Simulation summary

Formula, Symmetry, Case, Method, Remark, Result
hexagonal gallium mononitride, -, "F_{N}–Cd_{Ga}, charge 0, spin 1/2, about C1 symmetry, nucleus: Ga with 3 N at 1.94 to 1.96 Å, with the most spin", DD-PBE0 on HSE06 geometries, this charge is never the stable one, ⁶⁹Ga quadrupole coupling constant 36.4 MHz; Voronoi spin population of the atom 0.302 electrons
wolfram (W), "Im-3m, #229", "Fe solute substituting for W at the 71° mixed dislocation with Burgers vector 1/2⟨111⟩, Burgers vector 1/2⟨111⟩, line along ⟨111⟩, glide plane (110), one defect per 8.2 Å of line", PBEsol, -, Fe nearest-neighbour distance at the dislocation core 2.39 Å; net charge of Fe at the dislocation core from Löwdin population analysis 0.36 e; Hirshfeld magnetic moment of Fe at the dislocation core 0.81 μ_B; distance of the lowest-energy site from the dislocation core centre 1.4 Å; percentage excess in Voronoi volume at its preferred site in the pristine core -3.1 %
splitting of Al(C2H5)2* into Al(C2H5)* and C2H5* on the NiAl(100) surface with aluminum as the outermost layer, -, -, optB88-vdW//rev-vdW-DF2, the same calculation in rev-vdW-DF2 missed its lab check, reaction barrier measured from the adsorbed reactant 0.07 eV
clean (10-10)-oriented AlN surface, -, "O atom (bonded to C, and to Al of the surface; O-C 1.33 Å, O-surface Al 1.77 Å; one of 2 alike) of intact adsorbed Mo(CO)6, coverage 1.08 per nm²", r2SCAN+rVV10, a bond of the surface opens, height above the topmost non-hydrogen atom of the adsorbate-free surface 1.5 Å
clean (100)-oriented TiN surface, -, "surface Ti atom (bonded to 5 N, and to O of the adsorbate; 0.1 Å below the adsorbate-free surface's top heavy atom) beside intact adsorbed COS, coverage 0.86 per nm²", r2SCAN ΔSCF on r2SCAN+rVV10 geometries, "its lab check passed, but had no case like this; its calibration, in a metal, may not carry over", Ti 2p3/2 core-level binding energy relative to EF (calibrated against one experimental peak) 454.97 eV
pristine (-111) facet of m-HfO2, -, "F atom (bonded to Hf of the surface) of reacted TaF5 (split into F4Ta (on Hf and O) and F (on Hf)), coverage 0.76 per nm²", r2SCAN+rVV10, other products may be lower, r(F_ads–Hf_surf) 1.91 Å; height above the topmost non-hydrogen atom of the adsorbate-free surface 0.7 Å
diamond cubic Si, Fd-3m, "Al on Si's site next to Au on Si's site, in its lowest form at each charge", r2SCAN, the spin is unsure, "lowest principal value of the force dipole tensor at defect charge q = 0 (positive when it dilates the crystal) -2.3 eV; P2 (q = 0), elastic dipole tensor eigenvalue with P1 ≤ P2 ≤ P3 (positive for expansion) 7.9 eV; maximum eigenvalue of the elastic dipole tensor Pij for q = 0 (positive = expansive) 7.9 eV"
rearranged form of bare β-Si3N4(0001), -, "one impact of a neutral 25 eV Ar atom, incident along the normal, aimed at a point 0.1 Å from the highest Si atom, on a line that passes 0.10 Å from Si 0.6 Å below the top and 1.66 Å from N at the top, slab at 0 K, at the moment of the greatest force on the projectile", RPBE on r2SCAN geometries, "not checked against measurements; one trajectory, not a mean", potential energy relative to the slab at rest and the projectile at infinity 15.19 eV
pristine (10-10)-oriented slab of wurtzite-phase ZnO, -, "surface Zn atom (bonded to 3 O, and to N of the adsorbate; 0.1 Å above the adsorbate-free surface's top heavy atom; one of 2 alike) beside the adsorbed product of the step Zr(NMe2)4 → Zr(NMe2)3* + NMe2*, coverage 0.75 per nm²", PBEsol ΔSCF on r2SCAN+rVV10 geometries, "its lab check passed, but had no case like this; its calibration, in a metal, may not carry over; the product may have lower forms", binding energy Eb of the zinc 2p3/2 level with respect to the vacuum level of the surface without adsorbates (calibrated to one measured line) 1026.01 eV
amorphous form of In2O3, -, "O atom (bonded to 4 In; 3.88 Å from the defect) at interstitial H (charge -1; as a hydroxyl; nearest metals In at 2.6 Å, In at 2.7 Å, In at 2.7 Å, In at 2.9 Å and In at 3.5 Å)", HSE06 on r2SCAN geometries, "such values missed their lab check; a learned potential made the glass; it may ionize in a larger cell; metals trap two of the electrons, and in HSE06 such forms are almost never as stable as charge +1; includes a lasting rearrangement of the glass", ¹⁷O QCC (C_Q) -1.74 MHz
monolayer of ZrS2 atop a polar Al2Se3 monolayer isostructural with α-In2Se3, -, "1×1 on 1×1 cells, the polar layer strained to fit, the polar layer's dipole away from ZrS2, which lies on its sixfold side", optB86b-vdW, not checked against measurements; sensitive to the choice of valence shells, interlayer binding energy 21.85 meV/Å²; vertical separation between the closest atomic planes of neighboring layers 3.040 Å
vanadium metal (V), "Im-3m, #229", "F_{i}, most stable site, F next to 6 V, F taken from HF with release of H2", RPBE on rescaled r2SCAN geometries, "not checked against measurements; run without spin, though r2SCAN would give the crystal moments", solution energy without ZPE correction 1.10 eV; ZPE-corrected solution energy (ZPE from r2SCAN) 1.06 eV